Computed values

IrPS (space group P2_13, No. 198)
functional: hybrid DFT (HSE06)
volume: 14.9 A^3/atom